## Ga2 Ge1 Sr2 in C2/m
r2SCAN+D3(BJ)-ATM results
remark: doubtful: it includes the strain energy of another functional's geometry
formation energy: -0.60 eV per atom